When Li2PdAg2 in I4/mmm is calculated with DFT (r2SCAN), the intraband plasma energy at the r2SCAN level is 7.37 eV, the 300 K resistivity of 8-nm-wide square nanowires calculated with the r²SCAN functional is 13.6 μΩ·cm, the phonon contribution to the resistivity at 77 K (Ziman formula, r2SCAN meta-GGA) is 0.91 μΩ·cm, the Drude relaxation time at 300 K is 18.5 fs, the temperature coefficient of resistivity (TCR) due to electron-phonon scattering at 300 K, calculated with r2SCAN is 0.366 % per K and the resistivity ratio of the least conductive to the most conductive direction at the r2SCAN level is 1.12.